Formula & Symmetry & Case & measured & Functional & Result \\
\hline
InBPSb & R3m & at 3 GPa & - & optB88-vdW & K0 81 GPa \\
CaZrRh2In10 & Pmmm & -1.2% uniaxial strain along [001] & - & DFT (PBE) & atomic volume 23 Å3/atom \\
LaCr9Si4 & I4/mcm & - & - & DFT (PBE) & cell length a 8.044 angstrom; cell parameter along the c axis 11.86 angstrom \\
Ti4In2CO & P-3m1 & - & - & MACE-MPA-0 (machine-learned potential) & K0 137 GPa \\
Nb2CN & P4/mmm & - & - & AM05 & density of states N(E) averaged over approximately EF ± 0.2 eV 0.413 states/eV per atom; avg. Fermi velocity vF 8.371 10⁵ m/s \\
Pt2GeSi & Pmn21 & +1% biaxial strain in the (010) plane & - & PET-OMat-S (machine-learned potential) & ΔE vs. the undeformed cell 1.654 meV atom⁻¹; mean in-plane stress σ∥ (positive = tensile) 1.586 GPa \\
InSbPAs & Pmm2 & on the lattice of InGaPAs & - & DFT (PBEsol) & calculated band gap Eg 0.0 eV \\
α-HgS & - & -1% biaxial strain in the (0001) plane & unstrained HgS (β, F-43m): electron mass 0.028 m_e & PBE+D3(BJ) & electron band mass 0.70 mₑ \\
MnAl6 & Cmcm & - & - & DFT (PBEsol) & density of states N(E) averaged over approximately EF ± 0.4 eV 0.338 states/eV per atom \\
Cu2SbBr & P3m1 & - & - & DFT (PBEsol) & density of states N(E) averaged over approximately EF ± 0.2 eV 0.233 states/eV per atom \\
ordered CdSe0.5Te0.5 & P3m1 & - & - & PBE+D3(BJ) & atomic volume 32 Å3/atom \\
Tl2PbSnIBr5 & Pmmm & - & - & MACE-MPA-0 (machine-learned potential) & atomic volume 43 Å3/atom \\
Li4Fe4As3Bi & P4mm & - & - & MACE-MPA-0 (machine-learned potential) & formation energy -0.3 eV atom⁻¹ \\
HfSiC2 & P6_3mc & - & - & DFT (PBEsol) & hole effective mass (harmonic mean over directions) 0.383 mₑ \\
HfVTi2O8 & P422 & - & - & DFT (PBEsol) & net magnetization 0.1 Bohr magnetons per atom \\
ScTe2Sb3Se & R3m & -1% biaxial strain in the (10-10) plane & - & DFT (PBE) & ΔE vs. the undeformed cell 1.158 meV atom⁻¹; mean in-plane stress σ∥ (positive = tensile) -0.637 GPa \\